Computed values

Calculations on the (20-1) face of ReGe2 (space group No. 12) with DFT (r2SCAN) yield a surface energy γ of 1.29 J m-2.
Calculations on the (10-1) face of BeHf6N4 (space group No. 12) with DFT (r2SCAN) yield a surface energy γ of 1.64 J m-2.
With DFT (r2SCAN), we obtain for the (11-3) face of LaPd3Sb2 (space group No. 12) a surface energy γ of 0.87 J m-2.
With DFT (r2SCAN), we obtain for the (1-10) face of Pb24ZrTi7O40 (space group No. 1) (remark: perhaps lowered by a distortion) a surface energy γ of 0.54 J m-2.
With DFT (r2SCAN), we obtain for the (110) face of Ho3Co4Ga4 (space group No. 217) (no spin) a surface energy γ of 1.64 J m-2.
Calculations on the (110) face of FeSi-type RuSi (space group No. 198) with DFT (r2SCAN) yield a surface energy γ of 2.38 J m-2.
With r2SCAN+rVV10, we obtain for the (11-20) surface of Y3Cu2Ga (space group P-3m1) a surface energy γ of 1.31 J m-2.
Calculations on the (113) face of Cu15ZnAl4 (space group No. 123) with DFT (r2SCAN) yield a surface energy γ of 1.63 J m-2.
Calculations on the (110) surface of Th3TlC (space group Pm-3m) with r2SCAN+rVV10 yield a surface energy γ of 1.47 J m-2.
With r2SCAN+rVV10, we obtain for the (110) surface of La3PbC (space group Pm-3m) (remark: perhaps lowered by a distortion) a surface energy γ of 0.99 J m-2.
Calculations on the (201) face of La4AsTe3 (space group No. 65) with DFT (r2SCAN) yield a surface energy γ of 0.51 J m-2.
Calculations on the (111) face of TmNiGe3 (space group No. 65) (no spin) with DFT (r2SCAN) yield a surface energy γ of 1.17 J m-2.
Calculations on the (0001) face of In2Ga4O9 (space group No. 165) with DFT (r2SCAN) yield a surface energy γ of 1.17 J m-2.
With DFT (r2SCAN), we obtain for the (11-20) face of CdIn4As4S (space group No. 160) a surface energy γ of 0.54 J m-2.
With DFT (r2SCAN), we obtain for the (103) surface of Y5Si4 (space group P41212) a surface energy γ of 1.28 J m-2.
Calculations on the (102) surface of BeGa2S4 (space group I-4) with DFT (PBEsol) yield a surface energy γ of 0.70 J m-2.
With DFT (r2SCAN), we obtain for the (02-21) face of CsTe2O6 (space group No. 166) a surface energy γ of 0.71 J m-2.
With r2SCAN+rVV10, we obtain for the (11-22) face of BiCo2O6 (space group No. 162) a surface energy γ of 1.17 J m-2.
With r2SCAN+rVV10, we obtain for the (111) face of C15 YIr2 (space group No. 227) a surface energy γ of 2.47 J m-2.
Calculations on the (2-1-12) face of Zr2O (space group No. 149) with DFT (PBEsol) yield a surface energy γ of 1.88 J m-2.
Calculations on the (110) face of BiOS (space group No. 64) with r2SCAN+rVV10 yield a surface energy γ of 0.51 J m-2.
With DFT (r2SCAN), we obtain for the (10-14) face of Y2CS (space group No. 166) a surface energy γ of 0.90 J m-2.
Calculations on the (01-14) face of Cd3Te2S (space group No. 156) with r2SCAN+rVV10 yield a surface energy γ of 0.37 J m-2.
With DFT (r2SCAN), we obtain for the (11-1) face of Li2In2GeSe6 (space group No. 9) a surface energy γ of 0.36 J m-2.
Calculations on the (0001) face of V5CAs3 (space group No. 193) with DFT (r2SCAN) yield a surface energy γ of 1.14 J m-2.
With r2SCAN+rVV10, we obtain for the (011) face of KNd2CuS4 (space group No. 63) a surface energy γ of 0.77 J m-2.
Calculations on the (001) face of AgAl5Te8 (space group No. 111) with r2SCAN+rVV10 (remark: may be polar) yield a surface energy γ of 0.44 J m-2.
With DFT (r2SCAN), we obtain for the (10-17) face of Pd6Al (space group No. 166) a surface energy γ of 1.47 J m-2.
With DFT (PBEsol), we obtain for the (130) face of CaCuIn2 (space group No. 63) a surface energy γ of 0.83 J m-2.
With DFT (r2SCAN), we obtain for the (110) face of NbFeAl (space group No. 38) a surface energy γ of 2.32 J m-2.
Calculations on the (110) face of Cu2ZnSnSe2S2 (space group No. 31) with DFT (r2SCAN) yield a surface energy γ of 0.29 J m-2.
Calculations on the (01-12) face of Ba3Ru2O9 (space group No. 166) with DFT (r2SCAN) yield a surface energy γ of 0.59 J m-2.